Simulation summary

crystal & case & functional & remark & anion-aligned VBM shift from the wurtzite film [eV] & lowest unoccupied eigenvalue with the wurtzite film's set to zero (anion alignment) [eV] \\
\hline
layered hexagonal AlN co-doped with 8.33 cat% Ca and 8.33 cat% Hf, held flat & epitaxially strained to the (0001) plane of the wurtzite phase at -3% biaxial strain, single Al40Ca4Hf4N48 SQS & HSE06 on r²SCAN+rVV10 geometries & not checked against measurements & 0.40 & 0.42 \\
layered hexagonal AlN co-doped with 16.7 cat% Zn and 16.7 cat% Ti, held flat & epitaxially strained to the (0001) plane of the wurtzite phase at +3% biaxial strain, single Al32Zn8Ti8N48 SQS & HSE06 on r²SCAN+rVV10 geometries & not checked against measurements & 0.80 & -0.46 \\
AlN with 6.25% cation-site Hf doping compensated by 2.08% cation-site vacancies in the layered-hexagonal (h-BN-type) phase, layers held planar & epitaxially strained to the (0001) plane of the wurtzite phase at +1% biaxial strain, single Al44Hf3N48 SQS & HSE06 on r²SCAN+rVV10 geometries & not checked against measurements & 0.13 & 0.20 \\
layered hexagonal AlN co-doped with 8.33 cat% Mg and 8.33 cat% Si, held flat & epitaxially strained to the (0001) plane of the wurtzite phase at -3% biaxial strain, single Al40Mg4Si4N48 SQS & HSE06 on r²SCAN+rVV10 geometries & not checked against measurements & 1.03 & 0.47 \\